Calculated properties

When the band of the symmetric C-H stretch of CH3 bonded to C (mixed with the symmetric C-H stretch of CH2 bonded to two C; one mode per cell) at the reacting site after the step O-H* + Si(nPr)Cl3 → O-Si(nPr)Cl2* + HCl on α-cristobalite SiO$_2$(101) with a single-silanol density of 4.9 nm⁻² (in-plane cell area of 1.6 nm²) is calculated with r2SCAN+rVV10 (remark: not checked against measurements; the product may have lower forms), the infrared intensity (per cell, field normal to the surface) is 0.6 km/mol.
We ran PBEsol on the band of the Ge-H stretch of GeH bonded to three Si (2 modes per cell) at the reacting site before the step H* + H* → H2(g) (at neighbouring atoms of two dimers in one row (Ge-H and Ge-H)) on otherwise clean Si(001)-2×1 (2.4 nm² cell) (remark: not checked against measurements; rough, from few k-points) and found that its infrared intensity (per cell, summed over both in-plane directions) is 67 km/mol.